Computed values

Calculations on the reaction N-H* + HfCl4 → N-HfCl3* + HCl at a full inhibitor layer of 1,2-ethanedithiol (bound by ethanedithiol + NH2* → C2H5S2* + NH3; 3.4 per nm²) on amorphous Si3N4 with 4.3 NH2 and 4.3 NH per nm² (1.16 nm² cell, gas at 10 Pa) with transition-state theory on rev-vdW-DF2//r2SCAN+rVV10 (remark: not checked against measurements; from a constrained structure, not a true saddle; its edge-sharing tetrahedra may be unusually reactive; one patch of a glass that a learned potential made; the reference layer relaxed to a lower form; the slab has a lower form; with estimated vibrations) yield a log10 of the net rate per site in s⁻¹, ignoring competing reactions (150 °C) of -11.8, a log10 of the net rate per site in s⁻¹, ignoring competing reactions (250 °C) of -9.8 and a log10 of the net rate per site in s⁻¹, ignoring competing reactions (350 °C) of -8.5. Calculations on the reaction O-H* + Ru(EtCp)2 → O-Ru(EtCp)* + EtCpH (Ru(EtCp)2 = bis(ethylcyclopentadienyl)ruthenium) at a full inhibitor layer of butanal (bound by butanal + H* → C4H9O*; 3.0 per nm²), less one molecule per cell, on hydroxylated m-ZrO2(-111) with 4.5 bridging OH/nm² (at a gas pressure of 10 Pa, in a 1.33 nm² simulation cell) with transition-state theory on rev-vdW-DF2//r2SCAN+rVV10 (remark: not checked against measurements; an unconfirmed saddle; the separated products may be too high; with estimated vibrations) yield a log10 of the net rate per site in s⁻¹, ignoring competing reactions (150 °C) of -19.2, a log10 of the net rate per site in s⁻¹, ignoring competing reactions (250 °C) of -15.8 and a log10 of the net rate per site in s⁻¹, ignoring competing reactions (350 °C) of -13.5. Calculations on the reaction Ru(EtCp)2 → C14H17Ru* + H* (by C-H scission, with the H going to the surface's O; Ru(EtCp)2 = bis(ethylcyclopentadienyl)ruthenium) on Ru(0001), with a quarter layer of O in hcp hollows (2×2) (1.01 nm² cell, gas at 10 Pa) with transition-state theory on optB88-vdW//r2SCAN+rVV10 (remark: r2SCAN+rVV10 missed its lab check on sticking probabilities; a higher saddle may lie on the way; crowded by its periodic images; the product can fall back, so it assumes a further step that takes 1 s; the saddle covers only part of the step; with estimated vibrations) yield a log10 of the net rate per site in s⁻¹, ignoring competing reactions (150 °C) of -0.7, a log10 of the net rate per site in s⁻¹, ignoring competing reactions (250 °C) of -1.5, a log10 of the net rate per site in s⁻¹, ignoring competing reactions (350 °C) of -3.4 and a log10 of the net rate per site in s⁻¹, ignoring competing reactions (450 °C) of -4.8. Calculations on the reaction MoF6 → MoF6* (between the inhibitors) at a full inhibitor layer of bis(dimethylamino)dimethylsilane (bound by SiMe2(NMe2)2 → SiC4H12N* + C2H6N*; 1.1 per nm²), less one molecule per cell, on bare TiN(100) (1.78 nm² cell, gas at 10 Pa) with transition-state theory on optB88-vdW//r2SCAN+rVV10 (remark: not checked against measurements; a lower path may exist; from a constrained structure, not a true saddle; the top may be a constrained point on the way into the layer; with estimated vibrations) yield a log10 of the net rate per site in s⁻¹, ignoring competing reactions (250 °C) of -17.9, a log10 of the net rate per site in s⁻¹, ignoring competing reactions (400 °C) of -10.7 and a log10 of the net rate per site in s⁻¹, ignoring competing reactions (550 °C) of -6.0. Calculations on the reaction [C4H12NSi]* + RuCpEt(CO)2 → [C4H12NSi]Ru(C5H5)Et(CO)* + CO (RuCpEt(CO)2 = dicarbonyl(cyclopentadienyl)(ethyl)ruthenium) at a full inhibitor layer of bis(dimethylamino)dimethylsilane (bound by SiMe2(NMe2)2 + H* → SiC4H12N* + C2H7N; 0.7 per nm²) on methylated amorphous SiO2 (a model of SiOCH), with 2.8 Si-CH3 and 1.4 OH per nm² (1.45 nm² cell, gas at 10 Pa) with transition-state theory on rev-vdW-DF2//r2SCAN+rVV10 (remark: not checked against measurements; from a constrained structure, not a true saddle; one patch of a glass that a learned potential made; the slab may have a lower form; with estimated vibrations) yield a log10 of the net rate per site in s⁻¹, ignoring competing reactions (150 °C) of -24.4, a log10 of the net rate per site in s⁻¹, ignoring competing reactions (250 °C) of -20.0 and a log10 of the net rate per site in s⁻¹, ignoring competing reactions (350 °C) of -17.1. Calculations on the reaction HCOOH → O2CH* + H* (by O-H scission) on bare W(110) (1.13 nm² cell, gas at 10 Pa) with transition-state theory on rev-vdW-DF2//r2SCAN+rVV10 (remark: this method missed its lab check on sticking probabilities; with estimated vibrations) yield a log10 of the net rate per site in s⁻¹, ignoring competing reactions (150 °C) of 4.6, a log10 of the net rate per site in s⁻¹, ignoring competing reactions (250 °C) of 4.5, a log10 of the net rate per site in s⁻¹, ignoring competing reactions (350 °C) of 4.5 and a log10 of the net rate per site in s⁻¹, ignoring competing reactions (450 °C) of 4.5. Calculations on the reaction O-[C4H12NSi]* + HfCp2Me2 → O-Hf(C5H5)2Me* + [C4H12NSi]Me (HfCp2Me2 = bis(cyclopentadienyl)dimethylhafnium) at a full inhibitor layer of bis(dimethylamino)dimethylsilane (bound by SiMe2(NMe2)2 + H* → SiC4H12N* + C2H7N; 1.7 per nm²) on amorphous HfO2 with 6.7×10¹⁴ OH/cm² (at a gas pressure of 10 Pa, in a 1.19 nm² simulation cell) with transition-state theory on r2SCAN+rVV10 (remark: not checked against measurements; a higher saddle may lie on the way; from a constrained structure, not a true saddle; one patch of a glass that a learned potential made; with estimated vibrations) yield a log10 of the net rate per site in s⁻¹, ignoring competing reactions (150 °C) of -36.3, a log10 of the net rate per site in s⁻¹, ignoring competing reactions (250 °C) of -29.9 and a log10 of the net rate per site in s⁻¹, ignoring competing reactions (350 °C) of -25.5. With transition-state theory on r2SCAN+rVV10, we obtain for the reaction MoCl4* + H2 → MoHCl3* + HCl on Si(100)-(2×1), with one H on each dimer atom, carrying the product of Si-H* + MoCl5 → Si-MoCl4* + HCl (at a gas pressure of 10 Pa, in a 1.18 nm² simulation cell) (remark: not checked against measurements) a log10 of the net rate per site in s⁻¹, ignoring competing reactions (150 °C) of -7.0, a log10 of the net rate per site in s⁻¹, ignoring competing reactions (250 °C) of -5.2, a log10 of the net rate per site in s⁻¹, ignoring competing reactions (350 °C) of -4.0 and a log10 of the net rate per site in s⁻¹, ignoring competing reactions (450 °C) of -3.1. Calculations on the reaction RuCpEt(CO)2 → Ru(C5H5)Et(CO)* + CO (RuCpEt(CO)2 = dicarbonyl(cyclopentadienyl)(ethyl)ruthenium) on amorphous Ta2O5 with 4.7×10¹⁴ OH/cm² (at a gas pressure of 10 Pa, in a 1.27 nm² simulation cell) with transition-state theory on optB88-vdW//r2SCAN+rVV10 (remark: r2SCAN+rVV10 missed its lab check on sticking probabilities; one patch of a glass that a learned potential made; the saddle may be that of another motion; the slab has a lower form; with estimated vibrations) yield a log10 of the net rate per site in s⁻¹, ignoring competing reactions (150 °C) of -12.6, a log10 of the net rate per site in s⁻¹, ignoring competing reactions (250 °C) of -10.3, a log10 of the net rate per site in s⁻¹, ignoring competing reactions (350 °C) of -8.9 and a log10 of the net rate per site in s⁻¹, ignoring competing reactions (450 °C) of -7.9. Calculations on the reaction PhNMe2 → C8H10N* + H* (by C-H scission; PhNMe2 = N,N-dimethylaniline) on bare Cu(111) surface (at a gas pressure of 10 Pa, in a 0.88 nm² simulation cell) with transition-state theory on rev-vdW-DF2//r2SCAN+rVV10 (remark: this method missed its lab check on sticking probabilities; assumes that the H is carried off) yield a log10 of the net rate per site in s⁻¹, ignoring competing reactions (150 °C) of -1.6, a log10 of the net rate per site in s⁻¹, ignoring competing reactions (250 °C) of -1.4, a log10 of the net rate per site in s⁻¹, ignoring competing reactions (350 °C) of -1.3 and a log10 of the net rate per site in s⁻¹, ignoring competing reactions (450 °C) of -1.2. With transition-state theory on r2SCAN+rVV10, we obtain for the reaction Mo(cht)(CO)3 → Mo(cht)(CO)2* + CO (Mo(cht)(CO)3 = tricarbonyl(cycloheptatriene)molybdenum) on amorphous TiO2 with 4.1 OH per nm² (1.46 nm² cell, gas at 10 Pa) (remark: this method missed its lab check on sticking probabilities; one patch of a glass that a learned potential made; with estimated vibrations) a log10 of the net rate per site in s⁻¹, ignoring competing reactions (150 °C) of -8.5, a log10 of the net rate per site in s⁻¹, ignoring competing reactions (250 °C) of -7.2, a log10 of the net rate per site in s⁻¹, ignoring competing reactions (350 °C) of -6.3 and a log10 of the net rate per site in s⁻¹, ignoring competing reactions (450 °C) of -5.7. With transition-state theory on r2SCAN+rVV10, we obtain for the reaction Ru(EtCp)2 → C14H17Ru* + H* (by C-H scission; Ru(EtCp)2 = bis(ethylcyclopentadienyl)ruthenium) at a full inhibitor layer of aniline (bound by aniline + OH* → C6H6N* + H2O; 4.2 per nm²) on Cu2O(100) with 5.6 bridging OH per nm² (a model of copper's native oxide) (1.43 nm² cell, gas at 10 Pa) (remark: not checked against measurements; a surface atom is drawn up, over an unknown barrier; from a constrained structure, not a true saddle; the final products' energy is unknown; with estimated vibrations) a log10 of the net rate per site in s⁻¹, ignoring competing reactions (150 °C) of -34.7, a log10 of the net rate per site in s⁻¹, ignoring competing reactions (250 °C) of -28.1 and a log10 of the net rate per site in s⁻¹, ignoring competing reactions (350 °C) of -23.7. With transition-state theory on optB88-vdW//r2SCAN+rVV10, we obtain for the reaction EtOH → OEt* + H* (by O-H scission; EtOH = ethanol) on bare Co(0001) surface (at a gas pressure of 10 Pa, in a 0.84 nm² simulation cell) (remark: r2SCAN+rVV10 missed its lab check on sticking probabilities; assumes that the H is carried off; with estimated vibrations) a log10 of the net rate per site in s⁻¹, ignoring competing reactions (150 °C) of 0.6, a log10 of the net rate per site in s⁻¹, ignoring competing reactions (250 °C) of 0.7, a log10 of the net rate per site in s⁻¹, ignoring competing reactions (350 °C) of 0.7 and a log10 of the net rate per site in s⁻¹, ignoring competing reactions (450 °C) of 0.8. With transition-state theory on rev-vdW-DF2//r2SCAN+rVV10, we obtain for the reaction tBuCOOH → C5H9O* + O* + H* (in which further bonds part too; tBuCOOH = pivalic acid) on bare Mo(110) (1.12 nm² cell, gas at 10 Pa) (remark: this method missed its lab check on sticking probabilities; other bonds change too) a log10 of the net rate per site in s⁻¹, ignoring competing reactions (150 °C) of 4.4, a log10 of the net rate per site in s⁻¹, ignoring competing reactions (250 °C) of 4.4, a log10 of the net rate per site in s⁻¹, ignoring competing reactions (350 °C) of 4.3 and a log10 of the net rate per site in s⁻¹, ignoring competing reactions (450 °C) of 4.3. Calculations on the reaction acetone → acetone* (bound by its C and its O) on amorphous Al2O3 with 7.2×10¹⁴ OH/cm² (at a gas pressure of 10 Pa, in a 1.11 nm² simulation cell) with transition-state theory on r2SCAN+rVV10 (remark: this method missed its lab check on sticking probabilities; a lower path may exist; includes a surface proton's move; one patch of a glass that a learned potential made; the product can fall back, so it assumes a further step that takes 1 s; the slab has a lower form) yield a log10 of the net rate per site in s⁻¹, ignoring competing reactions (150 °C) of -6.8, a log10 of the net rate per site in s⁻¹, ignoring competing reactions (250 °C) of -8.4, a log10 of the net rate per site in s⁻¹, ignoring competing reactions (350 °C) of -9.5 and a log10 of the net rate per site in s⁻¹, ignoring competing reactions (450 °C) of -10.3.